Simulation summary

PET-MAD-S 1.6 (machine-learned potential) run on ZrBaO₂Se (space group P4/mmm), at a pressure of 5 GPa finished: atomic volume = 18.7 A^3/atom
PBE run on MoSe₂, atomically thin sheet finished: lowest Γ-point phonon frequency excluding acoustic modes (imaginary reported as negative) = 162.3 cm-1
PBEsol run on GeSi₂N₄ (space group Cc), -1% biaxial strain parallel to (001) finished: average in-plane stress (tensile positive) = -5.256 GPa
PBE run on Rb₂Cs₃Br₂I₃ (space group I4/mmm), +2.4% uniaxial strain parallel to [001] finished: atomic volume = 51.2 A^3/atom
SCAN run on Ge2Mo3C3Sn2 (space group P3m1) finished: density of states within about 0.2 eV of the Fermi energy = 0.471 states/eV per atom
PBEsol run on TaTiZr₂Si₈ (space group P2), +3.38% shear, axes [100] and [010] finished: calculated VBM–CBM gap = 0.00 eV
RPBE run on Ni₄Ir₄Ge₃Si₅ (space group Pm) finished: density of states within about 0.4 eV of the Fermi energy = 0.335 states/eV per atom
PBEsol run on LaCaNa₃Se₄ (space group P-43m) finished: density = 3.242 g/cm³, mean nearest-neighbor separation = 2.842 Å, lattice parameter a = 6.610 Å, mean distance between the lanthanum site and the 4 closest atoms = 2.899 Å
MACE-MPA-0 (machine-learned potential) run on L10 PdZn (space group P4/mmm), +2% uniaxial strain along [100], other dimensions held (remark: without LO-TO splitting) finished: highest optical phonon frequency at Γ = 165 cm-1
r2SCAN run on CaF2-type NiSi₂ finished: density of states within about 0.2 eV of the Fermi energy = 0.271 states/eV per atom, Fermi velocity averaged over the Fermi surface = 6.647 10⁵ m/s
rev-vdW-DF2 run on ZrTaS₄ (space group P2/m) finished: atomic volume = 20.4 A^3/atom
PBEsol+D3 run on Na₂SiO₃ (space group Cmc2₁), +2.4% biaxial strain parallel to (010), zero out-of-plane strain finished: electron band mass = 0.47 m₀
PET-OMat-S (machine-learned potential) run on PtZrSe₄, atomically thin sheet finished: average in-plane Young's modulus Y_2D = 43.47 N/m
PBEsol run on GeSiO₄ (space group P2) finished: electron band mass = 0.50 m₀
r2SCAN run on cubic PbCsF₃ (space group Pm-3m), -2% biaxial strain parallel to (001) finished: strain energy = 7.908 meV atom⁻¹, average in-plane stress (tensile positive) = -2.688 GPa
PBEsol run on Na₅Cl₄Br (space group I4/mmm), in the unit cell of Ag₅Cl₄Br finished: lowest Γ-point phonon frequency excluding acoustic modes (imaginary reported as negative) = 42.05 cm-1
PBEsol run on CdMnTe2 (space group Cm), -1.5% uniaxial strain along [100] finished: first-shell Mn bond distance (max.) = 2.696 Å, ⟨ε_⊥⟩ = 0.517 %
PBEsol run on Al₂GaInO₆ (space group R3), -1.5% biaxial strain parallel to (0001) finished: (0001) out-of-plane strain = 1.058 %
PBE+U run on Co₃CdO₄ (space group R-3c) finished: largest local spin magnetic moment μ_spin = 2.660 Bohr magnetons
PBEsol run on murashkoite (FeP), -2% biaxial strain parallel to (001) (remark: not the ground state) finished: first-shell Fe bond distance (max.) = 2.301 Å, (001) out-of-plane strain = 1.473 %
PBEsol run on Sn₂PbBaO₆ (space group P4/mmm) finished: calculated VBM–CBM gap = 1.12 eV
PBEsol run on ZnCa₃F₈ (space group Cmmm), -3.6% biaxial strain parallel to (100) finished: strain energy = 25.40 meV atom⁻¹, average in-plane stress (tensile positive) = -7.879 GPa
MACE-MPA-0 (machine-learned potential) run on Al₂PAs (space group R3m), +1.5% biaxial strain parallel to (0001), zero out-of-plane strain finished: strain energy = 6.488 meV atom⁻¹, average in-plane stress (tensile positive) = 3.063 GPa
PBE run on TaMoPt4Si6 (space group Pm), +0.8% uniaxial strain along [001] finished: atomic volume = 15.3 A^3/atom